Simulation summary

According to DFT (LDA), La₃AlS (space group Pm3̄m) has a bulk modulus of 60 GPa.
According to SevenNet-l3i5 (machine-learned potential), ScInSe₂ (space group R3m) has a bulk modulus of 32 GPa.
According to DFT-PBEsol, ordered Ga₀.₅Al₀.₅P (space group P3m1) has a bulk modulus of 86 GPa.
According to SevenNet-l3i5 (machine-learned potential), V₅Co (space group Cmmm) has a bulk modulus of 201 GPa.
At the revPBE0+SOC level, Ga2Al2PSbAs2 (space group Fmm2) shows a bulk modulus of 70 GPa.
According to DFT-PBEsol, TaCo₂Ni (space group P4/mmm) has a bulk modulus of 261 GPa.
According to DFT-PBEsol, LuTaP2 (space group P63/mmc) has a bulk modulus of 145 GPa.
According to DFT-PBEsol, Mg₉InSi₂ (space group P4/mmm) has a bulk modulus of 49 GPa.
According to MACE-MPA-0+D3(BJ) (machine-learned potential), ZnScGaSe2STe (space group P1) has a bulk modulus of 35 GPa.
According to MACE-MPA-0 (machine-learned potential), Rb4AuBr3 (space group Cmmm) has a bulk modulus of 13 GPa.
At the hybrid DFT (HSE06) level, ordered In₀.₂₅Al₀.₇₅P₀.₇₅Sb₀.₂₅ (space group P3m1) shows a bulk modulus of 74 GPa.
According to PET-OMat-S (machine-learned potential), PbGe₇ (space group Pmm2) has a bulk modulus of 50 GPa.